SiO$_{2}$(101) (α-cristobalite, 4.9 single silanols/nm²), band of the bend of OH bonded to Si (the 2nd highest in wavenumber of 3 such; one mode per cell) at the reacting site after the step O-H* + RuCpEt(CO)2 → O-Ru(C5H5)(CO)2* + C2H6, 1.6 nm² cell / rev-vdW-DF2 (remark: such values missed their lab check in r2SCAN+rVV10; the product may have lower forms) / harm. freq.: 1010 1/cm